r²SCAN+rVV10 run on Mo/o-Hf₀.₅Zr₀.₅O₂/Mo stack in short circuit ((001)-oriented Pca2_1 film, (110)-oriented metal), 8 cation planes thick, ordered alloy, bcc Mo strained to fit the film, abrupt single-domain model, polarization counted from cubic fluorite, polarized from bottom to top, with one O vacancy between cation planes 6 and 7 from the bottom, on a site that is fourfold in the bulk, one per 79 Å², neutral cell, planes counted from the interface that the polarization points away from (remark: not checked against measurements) finished: mean cation Bader charge in cation plane 1 = 2.44 e, mean cation Bader charge in cation plane 2 = 2.67 e, mean cation Bader charge in cation plane 3 = 2.67 e, mean cation Bader charge in cation plane 4 = 2.67 e, mean cation Bader charge in cation plane 5 = 2.67 e, mean cation Bader charge in cation plane 6 = 2.59 e